Task: estimate the DFT (r2SCAN) result for H at an interstitial site in amorphous In-Si oxide (In:Si = 5:1 at. ratio) (realization no. 3 of the 155-atom cell) (remark: a learned potential made the glass; not checked against measurements).
Answer: arithmetic mean of the energies at all O sites, relative to the lowest-energy form found, at charge +1 0.97 eV and energy standard deviation across all O sites, charge +1 0.44 eV